Calculated properties

- gaseous SiEt3, name: triethylsilicon: G0W0@ωB97X-D3(BJ)//ωB97X-D3(BJ) (remark: not checked against measurements) IE of occupied level 13, numbered from the top with degenerate levels merged 15.7 eV, IE of occupied level 14, numbered from the top with degenerate levels merged 16.0 eV, IE of occupied level 15, numbered from the top with degenerate levels merged 20.1 eV, IE of occupied level 16, numbered from the top with degenerate levels merged 20.6 eV, IE of occupied level 17, numbered from the top with degenerate levels merged 23.9 eV, IE of occupied level 18, numbered from the top with degenerate levels merged 24.3 eV
- the reaction Ir(EtCp)* + O* → Ir(cyclo[C(CH2CH2)CHCHCHCH])* + OH* on Ir(100): optB88-vdW//rev-vdW-DF2 (remark: the same calculation in rev-vdW-DF2 missed its lab check) activation energy Ea (reference: reactants adsorbed separately) 1.21 eV
- zinc-blende GaAs, interstitial Fe atom (Feᵢ), M_tot = 4 μ_B at q = +2, M_tot = 3 μ_B at q = +1, metastable state at q = +1: HSE06 (remark: such values missed their lab check) Franck–Condon relaxation energy in charge state +2 after a vertical transition from charge state +1 0.15 eV, S (q = +2, from the q = +1 geometry) 8.9, effective phonon energy ħΩ in charge state +2, along the +2/+1 configuration coordinate 16 meV, Franck–Condon relaxation energy in charge state +1 after a vertical transition from charge state +2 0.15 eV, S (q = +1, from the q = +2 geometry) 8.6, effective phonon energy ħΩ in charge state +1, along the +2/+1 configuration coordinate 16 meV
- amorphous In-Ga-O with In:Ga = 1:1, In atom (bonded to 5 O and 1 H; to 6 O without the defect; 2.01 Å from the defect) at an O vacancy holding one H (charge -1; as H on metal; the missing O was bonded to 3 In and 1 Ga; nearest metals Ga at 1.7 Å, In at 2.0 Å, In at 2.4 Å, In at 2.7 Å and In at 2.9 Å): r2SCAN (remark: not checked against measurements; a learned potential made the glass; the structure isn't a minimum in HSE06; it may ionize in a larger cell; metals trap two of the electrons, and in HSE06 such forms are almost never as stable as charge +1; without the cell's charged background, about 0.2 eV higher per unit of positive charge; with the core hole its sign may differ) ΔEB(In 1s, initial state) with respect to the pristine-film In average 0.23 eV, initial-state In 1s core-level binding energy shift relative to the same atom in the defect-free structure 0.51 eV
- cleavage by aqueous HCl of the Zr–N bond in a ZrF₃-NH₂ cluster modeling the oxidized surface of zirconium nitride, 1 M pre-complexed etchant, +3 explicit H2O, new metal-ligand bond forms first: ωB97M-V/SMD//B3LYP-D4 (remark: this method missed its lab check; includes the metal's uptake of water; the metal may hold too few waters) ΔE_elec of the reactant complex vs. separated reactants -250.2 kJ/mol, ΔE‡_el (separated reactants → TS1, Zr-Cl bond formation) -219.9 kJ/mol, electronic energy of the uncleaved intermediate with a new non-water group attached to the metal, relative to the sum of the isolated reactant energies -228.4 kJ/mol, electronic energy ΔEel of the second TS (H transfer with rupture of the Zr–N bond) referenced to the infinitely separated reactants -194.6 kJ/mol, electronic energy ΔE of the product complex referenced to the free reactants -244.8 kJ/mol
- α-Ge, pair made of a Si substitutional and an interstitial H atom (Si_Ge–Hᵢ), at the measured lattice, charge 0, spin 1/2, about C3v symmetry, nucleus: Ge with 4 Ge at 2.43 to 2.45 Å, 3.71 Å from the atom with the most spin, mean of 3 alike: HSE06 (remark: this charge is never the stable one; probably depends on the cell's size; the isotropic part lacks core polarization) isotropic ⁷³Ge hyperfine constant -15.3 MHz, anisotropic ⁷³Ge hyperfine coupling constant b (A∥ = a + 2b) 0.37 MHz
- ferroelectric orthorhombic HfO₂, pair made of a Mg-on-Hf substitution and a Zr-on-Hf substitution (MgHf–ZrHf), minimum-energy configuration at every charge state: DD-r2SCAN (remark: not checked against measurements) algebraically smallest eigenvalue of Pij, the elastic dipole tensor, in the 0 charge state (positive if the crystal expands) -2.9 eV, P2 (q = 0), elastic dipole tensor eigenvalue with P1 ≤ P2 ≤ P3 (positive for expansion) 5.7 eV, largest eigenvalue of the defect force-dipole tensor at charge 0 (positive when the defect expands the lattice) 10.5 eV
- 3C-SiC (F4̄3m), pair made of a P-on-Si substitution and the C vacancy (PSi–VC), 3C polytype, charge 0, spin 1/2, about Cs symmetry, nucleus: Si with 4 C at 1.88 to 1.89 Å, 3.05 Å from the atom with the most spin, mean of 2 alike: DD-PBE0 on HSE06 geometries Voronoi spin population of the atom 0.012 electrons
- sphalerite-type AlN with In and Gd occupying 12.5% and 12.5% of the cation sublattice, respectively, σ = 0, single SQS configuration, Al₃₆In₆Gd₆N₄₈: PBEsol (remark: not checked against measurements) cell length a 4.561 Å
- c-In₂O₃, pair made of an interstitial H atom and an O interstitial (Hᵢ–Oᵢ), M_tot = 1 μ_B at q = +2, M_tot = 0 μ_B at q = +1, metastable state at q = +2: DD-r2SCAN (remark: the pair isn't bound at some charges; from an extrapolated curve; such barriers missed their lab check, and real ones can be far lower) Marcus barrier for electron capture in charge state +2 0.33 eV
- quartz (SiO₂) (P3₂21), pair made of a C-on-O substitution and a Mg-on-Si substitution (CO–MgSi), minimum-energy configuration at every charge state: r2SCAN (remark: the spin is unsure; the supercell may bias an open shell's anisotropy; not checked against measurements) algebraically smallest eigenvalue of Pij, the elastic dipole tensor, in the 0 charge state (positive if the crystal expands) -13.3 eV, P2 (q = 0), elastic dipole tensor eigenvalue with P1 ≤ P2 ≤ P3 (positive for expansion) 0.4 eV, largest eigenvalue of the defect force-dipole tensor at charge 0 (positive when the defect expands the lattice) 12.7 eV
- Cl-covered RuAl(110) at a coverage of 12.0 Cl atoms/nm², starting from the clean surface, removal of one surface atom as Ru(g), 1.00 nm² slab cell: rev-vdW-DF2//r2SCAN+rVV10 (remark: not checked against measurements; a rebuilt layer, which a real surface needn't reach; an upper bound; r2SCAN+rVV10's magnetism here may be an artefact) energy cost of removal at the easiest site found, with any ligands abstracted from the surface 8.52 eV
- monolayer PtSe2 on a polar monolayer of CuBiP2S6, √3×√3 on 1×1 cells, rotated by 30°, the polar layer strained to fit, the polar layer's dipole towards PtSe2, which lies on its side with the Cu: r2SCAN+rVV10 (remark: not checked against measurements) valence band maximum relative to the vacuum above (at 0.40 of the way from Γ to M in the supercell's folded zone) -5.872 eV, layer-projected weight of the valence band maximum (VBM) on layer 1 from the bottom 28 %, layer-projected weight of the valence band maximum (VBM) on layer 2 from the bottom 72 %, conduction band minimum relative to the vacuum above (at 0.71 of the way from Γ to K in the supercell's folded zone) -4.378 eV, layer-projected weight of the conduction band minimum (CBM) on layer 1 from the bottom 6 %, layer-projected weight of the conduction band minimum (CBM) on layer 2 from the bottom 94 %
- bare Co(0001), N atom (bonded to N and O, and to Co of the surface) of intact adsorbed N2O, coverage 1.19 per nm²: r2SCAN ΔSCF on r2SCAN+rVV10 geometries (remark: at best metastable, as a reacted form is lower) N 1s BE (vs. EF, one-point calibration to experiment) 399.18 eV
- monoclinic HfO2(010) between TiN(001) electrodes with 7.5 more O per nm², O atom (bonded to 3 Hf at 2.06 to 2.17 Å; 2.7 Å from the defect's centre; 4.7 Å into the monoclinic HfO2(010) from the electrode's outer plane) at Ti on Hf's site (2.9 Å into the monoclinic HfO2(010) from the electrode's outer plane) in a stack: r2SCAN ΔSCF (remark: atoms' shifts narrowly missed their lab check; one small model of the interface; the shift's zero is unsure by a few tenths of an eV) O 1s core-level shift relative to the mean binding energy 3 to 5.5 Å from the metal in defect-free monoclinic HfO₂(010) -0.38 eV
- reactant complex of the gas-phase abstraction Pt(CH3)2(cod) + F → Pt(cyclo[CH2CH2CHCHCH2CHCHCH])(CH3)2 + HF, doublet; cod: 1,5-cyclooctadiene: PBE0-D3(BJ)//ωB97X-D3(BJ) (remark: not checked against measurements) enthalpy minus the summed enthalpies of the isolated reactants, all at 298 K -175.7 kJ/mol